Computed values

Q: What does DFT-r2SCAN give for GeIn$_{2}$N$_{4}$Zn [I$\bar{4}$2m, tetragonal] (remark: signs depend on the cell's orientation)?
A: The r$_{63}$^ion is -1.23 pm/V and the r$_{41}$^ion is -0.73 pm/V.